Compound	Symmetry	Case	Functional	Remark	Result
discandium carbide	#164	-	r²SCAN	-	density 3.13 g/cm³; energy above competing phases 26 meV/atom; cohesive energy 5.78 eV/atom; states at Fermi level 0.45 per eV per atom
Pd3CuIn4	Im-3m	-	r2SCAN+rVV10	-	net magnetic moment 0.0 μB/atom
Zn6Cu2Ni5	#217	-	r²SCAN	-	density 8.65 g/cm³; energy above competing phases 94 meV/atom; cohesive energy 3.19 eV/atom; states at Fermi level 0.43 per eV per atom
W7Ta	#229	(110) slab	r²SCAN	on the W side of (110), with the saddle 0.44 eV below the gas	barrier to splitting gaseous H2 in r2SCAN 0 eV
BaTiP2O8	#12	-	r²SCAN	-	formation energy -3.0 eV/atom
AuPt3	#166	-	r²SCAN	-	shear modulus 49 GPa; Young's modulus 137 GPa
TiMgN2	#166	-	HSE06	-	formation energy -1.4 eV/atom
Ni2Co3Te	#176	-	r²SCAN	-	net magnetic moment 1.0 μB/atom
Mo2NbO8F	#11	-	HSE06+D3	-	net magnetic moment 0.0 μB/atom
radium telluride	#225	-	G0W0@r2SCAN	-	computed band gap by G0W0 3.28 eV
AlAg8	#139	-	r²SCAN	-	net magnetic moment 0.0 μB/atom
VInI3	#63	-	r2SCAN+rVV10	-	density 5.43 g/cm³; energy above competing phases 39 meV/atom; cohesive energy 3.04 eV/atom
LaLuTeO6	P212121	-	HSE06	-	computed band gap 5.1 eV
SbPS3	#14	neutral missing Sb atom, at the Sb-rich extreme	r2SCAN+rVV10	-	formation energy 1.6 eV
langasite-type CTAS	-	H interstitial defect	derived from HSE06, and from the study of a defect (r2SCAN, against HSE06's band edges)	-	formation energy of H⁺ at hydrogen's donor level 1.89 eV
Bi3LaGe5HBO17	#1	-	r2SCANh	-	computed least direct gap 4.42 eV; density 5.91 g/cm³
GaHfSc2	#164	-	r²SCAN	-	bulk modulus 83 GPa
LuNi	Cmcm	(111) surface, no spin	r²SCAN	-	work function 3.6 eV
HgAg2GeSe2S2	#5	neutral missing Ag atom, at the Ag-rich extreme	r2SCAN+rVV10	-	formation energy 0.6 eV
niobium monotelluride	#187	-	r2SCAN+rVV10	-	net magnetic moment 0.0 μB/atom
RhRu3	#12	(001) slab	r²SCAN	-	surface energy 2.3 J/m2
AlMg2LiTe4	#121	-	r2SCAN+rVV10	-	formation energy -0.9 eV/atom
ordered LaGa0.5Al1.5	#187	-	r²SCAN	-	formation energy -0.6 eV/atom
Rb(As4O6)(BF4)	F-43m	-	r²SCAN	-	net magnetic moment 0.0 μB/atom